DFT results

Crystal  Case  Functional  Remark  PKa at 25 °C
the aqueous equilibrium [Ca(C6H4O2)(H2O)6] ⇌ [Ca(C6H4O2)(OH)(H2O)4]⁻ + H2O + H⁺  ligand, in any protonation state: catecholate  PBE0-D3(BJ)/SMD//B3LYP-D4 with 12 explicit outer waters  the same calculation in ωB97M-V/SMD missed its lab check; the method's mean absolute error on like measurements is 2.2 log units  10.4
aqueous-phase conversion of [Co(C$_6$H$_6$O$_7$)(H$_2$O)$_3$]⁺ to [Co(C$_6$H$_5$O$_7$)(H$_2$O)$_3$] with release of H⁺  ligand, in any protonation state: citrate  ωB97M-V/C-PCM//B3LYP-D4 with no outer waters and a literature proton hydration energy  the same calculation in ωB97M-V/SMD missed its lab check; a species may have a lower form  -7.9